According to r2SCAN+rVV10, Co1 Hf2 Ni3 Si4 (space group C222) has an electronic density of states near the Fermi level (within about 0.4 eV) of 0.436 states/eV per atom, a spin polarization near the Fermi level of -0.83 % and a max. atomic spin moment m$_s$ of 0.980 μB. According to PBE, Ga substituting for Si in orthorhombic TiNiSi (25% Ga-doped) has an electronic density of states near the Fermi level (within about 0.4 eV) of 0.631 states/eV per atom. At the PBE+D3(BJ) level, S1 Se2 Te1 Ti2 (space group P$\bar{3}$m1) shows an electronic density of states near the Fermi level (within about 0.4 eV) of 0.608 states/eV per atom. At the PBE level, Fe on a lattice site in bcc Cr (1 out of 32) shows an electronic density of states near the Fermi level (within about 0.4 eV) of 0.834 states/eV per atom, a spin polarization near the Fermi level of 6.81 %, a net μ$_{spin}$ per cell of 2.289 μB and a max. atomic spin moment m$_s$ of 1.614 μB. At the revPBE level, an isolated sheet of Mo1 Se1 Te1 shows an electronic density of states near the Fermi level (within about 0.4 eV) of 0.267 states/eV per atom. At the PBE+D3(BJ) level, Pt3 Se4 Te2 (space group C2/m) shows an electronic density of states near the Fermi level (within about 0.4 eV) of 0.322 states/eV per atom. At the r²SCAN level, a neutral O vacancy (next to 1 Nb and 2 Ru) in RuNbO4 (space group Cmmm) (24-atom cell) shows an electronic density of states near the Fermi level (within about 0.4 eV) of 0.480 states/eV per atom. At the rev-vdW-DF2 level, a neutral S antisite on the Pt site in Pt1 S3 Te1 W1 (space group P3m1) (supercell of 24 atoms) shows an electronic density of states near the Fermi level (within about 0.4 eV) of 0.380 states/eV per atom. According to r²SCAN, As substituting for P (8-fold site) in P2 Sc3 (space group P4/m) (12.5% As-doped) has an electronic density of states near the Fermi level (within about 0.4 eV) of 0.777 states/eV per atom. According to PBEsol, an isolated sheet of La1 Te6 Y1 has an electronic density of states near the Fermi level (within about 0.4 eV) of 0.262 states/eV per atom. At the PBEsol level, Ca1 Li1 Sn1 (space group P$\bar{6}$m2) shows an electronic density of states near the Fermi level (within about 0.4 eV) of 0.463 states/eV per atom. At the rSCAN level, a neutral interstitial O atom in pyrite-type RuTe$_2$ (supercell of 24 atoms) shows an electronic density of states near the Fermi level (within about 0.4 eV) of 0.080 states/eV per atom. According to LDA, B substituting for C in TaC (space group I4/mmm) (under -2% of biaxial strain in the (001) plane, 1 in 16) (remark: doubtful: the k-mesh, or the interpolation on it, may be too coarse) has an electronic density of states near the Fermi level (within about 0.4 eV) of 0.314 states/eV per atom. At the r2SCAN+SOC level, C substituting for N in θ-TaN (1 out of 18) (remark: doubtful) shows an electronic density of states near the Fermi level (within about 0.4 eV) of 0.128 states/eV per atom. At the PBE level, Al1 Au2 Mn1 (space group Fm$\bar{3}$m) shows an electronic density of states near the Fermi level (within about 0.4 eV) of 0.401 states/eV per atom, a spin polarization near the Fermi level of -26.80 % and a max. atomic spin moment m$_s$ of 3.768 μB. According to r²SCAN, Al substituting for Si (site 8 of 8) in Hf4ZrTi2IrSi8 (space group Pm) (1 in 16) has an electronic density of states near the Fermi level (within about 0.4 eV) of 0.394 states/eV per atom. At the PBE level, Pt2AgZn (space group Pmmm) (under +1% of biaxial strain in the (100) plane ({100} on the underlying tetragonal axes)) shows an electronic density of states near the Fermi level (within about 0.4 eV) of 0.368 states/eV per atom. At the PBE level, N6 Nb4 Ta1 Ti1 (space group P3m1) shows an electronic density of states near the Fermi level (within about 0.4 eV) of 0.288 states/eV per atom. At the PBE level, B4 Y1 (space group P4/mbm) shows an electronic density of states near the Fermi level (within about 0.4 eV) of 0.106 states/eV per atom. According to PBEsol, a neutral Sn vacancy in antiperovskite Sc$_3$SnC (supercell of 35 atoms) has an electronic density of states near the Fermi level (within about 0.4 eV) of 0.618 states/eV per atom. According to PW91, Zn substituting for Sn in Mg6HgSn (space group P4/mmm) (1 in 4) has an electronic density of states near the Fermi level (within about 0.4 eV) of 0.389 states/eV per atom. At the PBEsol level, a neutral Si vacancy in EuGe2-type CaSi2 (space group P-3m1) (27-atom cell) shows an electronic density of states near the Fermi level (within about 0.4 eV) of 0.318 states/eV per atom. According to vdW-DF, a neutral interstitial H atom in gray antimony (Sb) (supercell of 32 atoms) has an electronic density of states near the Fermi level (within about 0.4 eV) of 0.251 states/eV per atom. At the r²SCAN level, S substituting for C in C1 Hf4 N3 (space group Pm$\bar{3}$m) (1 out of 4) shows an electronic density of states near the Fermi level (within about 0.4 eV) of 0.290 states/eV per atom.